DFT-PBE run on Al2 Cu1 Ru1 in Cmme, +4.5% shear, axes [010] and [001] finished: density of states within about 0.2 eV of the Fermi level = 0.489 states/eV per atom, energy relative to the unstrained cell = 6.817 meV/atom, shear stress = 3.566 GPa